Crystal, Space group, Case, Theory, Remark, Specific surface energy [J/m^2]
Eu4H9(111) surface, "I4/mmm, tetragonal", -, r2SCAN, -, 0.67
CoAu2O5, C2, (001) surface, r2SCAN, may be polar, 0.70
LaPdCd, P-62m, (11-20) surface, r2SCAN, -, 1.01
Sm3Cu4Sn4(114) surface, "Immm, orthorhombic", -, r2SCAN, -, 1.12
Ti4PdCu(010) surface, "Cmmm, orthorhombic", -, r2SCAN, -, 1.87
RhSbAs(010) surface, "P21/c, monoclinic", -, r2SCAN, -, 1.13
PdSb2(111) surface, "Pa-3, cubic", -, r2SCAN, -, 0.85
LuAl31Sb16P16(30-1) surface, "C2, monoclinic", -, r2SCAN, -, 0.78